Simulation summary

triclinic LiAl(IO3)4 in P-1 was studied in r2SCAN+rVV10 shifted to the HSE06 gap, where its photon energy at which the direct absorption coefficient reaches 1 μm⁻¹ equals 5.06 eV, its calculated absorption onset relative to the band gap equals 0.15 eV, its photon energy at which the direct absorption coefficient reaches 10 μm⁻¹ equals 5.16 eV, its direct optical absorption coefficient α at λ = 589 nm equals 0.00 per μm and its ideal solar cell efficiency for a 0.5 μm thick absorber with direct absorption only equals 0.0 %.

Dy3Si3O10F in P21/c was studied in r2SCAN shifted to the HSE06 gap (remark: 4f levels left out), where its photon energy at which the direct absorption coefficient reaches 1 μm⁻¹ equals 7.53 eV, its calculated absorption onset relative to the band gap equals 0.54 eV, its photon energy at which the direct absorption coefficient reaches 10 μm⁻¹ equals 8.02 eV, its direct optical absorption coefficient α at λ = 589 nm equals 0.00 per μm and its ideal solar cell efficiency for a 0.5 μm thick absorber with direct absorption only equals 0.0 %.

Within r2SCAN shifted to the HSE06 gap, monoclinic CaIrF5 in C2/c is found to have a photon energy at which the direct absorption coefficient reaches 1 μm⁻¹ of 4.04 eV, a calculated absorption onset relative to the band gap of 0.90 eV, a photon energy at which the direct absorption coefficient reaches 10 μm⁻¹ of 4.17 eV, a direct optical absorption coefficient α at λ = 589 nm of 0.00 per μm and an ideal solar cell efficiency for a 0.5 μm thick absorber with direct absorption only of 0.1 %.

Within r2SCAN+rVV10 shifted to the HSE06 gap, tetragonal Ca3MgSe4 in P4/mmm is found to have a photon energy at which the direct absorption coefficient reaches 1 μm⁻¹ of 3.50 eV, a calculated absorption onset relative to the band gap of 0.55 eV, a photon energy at which the direct absorption coefficient reaches 10 μm⁻¹ of 4.13 eV, a direct optical absorption coefficient α at λ = 589 nm of 0.00 per μm and an ideal solar cell efficiency for a 0.5 μm thick absorber with direct absorption only of 1.2 %.

Within r2SCAN+rVV10 shifted to the HSE06 gap, triclinic C12H20Cl8N2Ni3O2 in P-1 is found to have a photon energy at which the direct absorption coefficient reaches 1 μm⁻¹ of 4.42 eV, a calculated absorption onset relative to the band gap of 0.25 eV, a photon energy at which the direct absorption coefficient reaches 10 μm⁻¹ of 5.06 eV, a direct optical absorption coefficient α at λ = 589 nm of 0.00 per μm and an ideal solar cell efficiency for a 0.5 μm thick absorber with direct absorption only of 0.0 %.

trigonal RbSrSbCl6 in P312 was studied in r2SCAN+rVV10 shifted to the HSE06 gap, where its photon energy at which the direct absorption coefficient reaches 1 μm⁻¹ equals 4.39 eV, its calculated absorption onset relative to the band gap equals 0.03 eV, its photon energy at which the direct absorption coefficient reaches 10 μm⁻¹ equals 4.49 eV, its direct optical absorption coefficient α at λ = 589 nm equals 0.00 per μm and its ideal solar cell efficiency for a 0.5 μm thick absorber with direct absorption only equals 0.0 %.

Within r2SCAN+rVV10 shifted to the HSE06 gap, triclinic C8H10Br3NO8Pb in P-1 is found to have a photon energy at which the direct absorption coefficient reaches 1 μm⁻¹ of 4.04 eV, a calculated absorption onset relative to the band gap of 0.16 eV, a photon energy at which the direct absorption coefficient reaches 10 μm⁻¹ of 4.30 eV, a direct optical absorption coefficient α at λ = 589 nm of 0.00 per μm and an ideal solar cell efficiency for a 0.5 μm thick absorber with direct absorption only of 0.0 %.

Within r2SCAN+rVV10 shifted to the HSE06 gap, C14H12N2O3S in P-1 is found to have a photon energy at which the direct absorption coefficient reaches 1 μm⁻¹ of 3.36 eV, a calculated absorption onset relative to the band gap of 0.08 eV, a photon energy at which the direct absorption coefficient reaches 10 μm⁻¹ of 4.36 eV, a direct optical absorption coefficient α at λ = 589 nm of 0.00 per μm and an ideal solar cell efficiency for a 0.5 μm thick absorber with direct absorption only of 1.8 %.

layered double perovskite La2CuSnO6 was studied in r2SCAN shifted to the HSE06 gap, where its photon energy at which the direct absorption coefficient reaches 1 μm⁻¹ equals 3.39 eV, its calculated absorption onset relative to the band gap equals 0.09 eV, its photon energy at which the direct absorption coefficient reaches 10 μm⁻¹ equals 3.59 eV, its direct optical absorption coefficient α at λ = 589 nm equals 0.00 per μm and its ideal solar cell efficiency for a 0.5 μm thick absorber with direct absorption only equals 1.7 %.

Within r2SCAN shifted to the HSE06 gap, trigonal KNaSO4 in P3m1 is found to have a photon energy at which the direct absorption coefficient reaches 1 μm⁻¹ of 8.30 eV, a calculated absorption onset relative to the band gap of 1.22 eV, a photon energy at which the direct absorption coefficient reaches 10 μm⁻¹ of 9.44 eV, a direct optical absorption coefficient α at λ = 589 nm of 0.00 per μm and an ideal solar cell efficiency for a 0.5 μm thick absorber with direct absorption only of 0.0 %.

Within r2SCAN+rVV10 shifted to the HSE06 gap, monoclinic K3Ho2TmSe6 in C2/m (remark: 4f levels left out) is found to have a photon energy at which the direct absorption coefficient reaches 1 μm⁻¹ of 3.62 eV, a calculated absorption onset relative to the band gap of 0.88 eV, a photon energy at which the direct absorption coefficient reaches 10 μm⁻¹ of 3.71 eV, a direct optical absorption coefficient α at λ = 589 nm of 0.00 per μm and an ideal solar cell efficiency for a 0.5 μm thick absorber with direct absorption only of 0.6 %.

monoclinic VP2O7 in P2_1/c was studied in r2SCAN+U shifted to the HSE06 gap, where its photon energy at which the direct absorption coefficient reaches 1 μm⁻¹ equals 2.99 eV, its calculated absorption onset relative to the band gap equals 0.03 eV, its photon energy at which the direct absorption coefficient reaches 10 μm⁻¹ equals 4.24 eV, its direct optical absorption coefficient α at λ = 589 nm equals 0.00 per μm and its ideal solar cell efficiency for a 0.5 μm thick absorber with direct absorption only equals 2.8 %.

Within r2SCAN+rVV10 shifted to the HSE06 gap, triclinic C12H24CdN10O10 in P-1 is found to have a photon energy at which the direct absorption coefficient reaches 1 μm⁻¹ of 4.52 eV, a calculated absorption onset relative to the band gap of 0.00 eV, a photon energy at which the direct absorption coefficient reaches 10 μm⁻¹ of 4.52 eV, a direct optical absorption coefficient α at λ = 589 nm of 0.00 per μm and an ideal solar cell efficiency for a 0.5 μm thick absorber with direct absorption only of 0.0 %.

Within r2SCAN+rVV10 shifted to the HSE06 gap, TlCaErBr6 in P-31c (remark: 4f levels left out) is found to have a photon energy at which the direct absorption coefficient reaches 1 μm⁻¹ of 4.92 eV, a calculated absorption onset relative to the band gap of 0.27 eV, a photon energy at which the direct absorption coefficient reaches 10 μm⁻¹ of 5.13 eV, a direct optical absorption coefficient α at λ = 589 nm of 0.00 per μm and an ideal solar cell efficiency for a 0.5 μm thick absorber with direct absorption only of 0.0 %.

trigonal KNiRhBr6 in P312 was studied in r2SCAN+U+rVV10 shifted to the HSE06 gap, where its photon energy at which the direct absorption coefficient reaches 1 μm⁻¹ equals 3.07 eV, its calculated absorption onset relative to the band gap equals 0.09 eV, its photon energy at which the direct absorption coefficient reaches 10 μm⁻¹ equals 3.15 eV, its direct optical absorption coefficient α at λ = 589 nm equals 0.00 per μm and its ideal solar cell efficiency for a 0.5 μm thick absorber with direct absorption only equals 3.7 %.

Within r2SCAN shifted to the HSE06 gap, RbSr2Nb3O10 in P4/mmm is found to have a photon energy at which the direct absorption coefficient reaches 1 μm⁻¹ of 4.02 eV, a calculated absorption onset relative to the band gap of 1.11 eV, a photon energy at which the direct absorption coefficient reaches 10 μm⁻¹ of 5.09 eV, a direct optical absorption coefficient α at λ = 589 nm of 0.00 per μm and an ideal solar cell efficiency for a 0.5 μm thick absorber with direct absorption only of 0.0 %.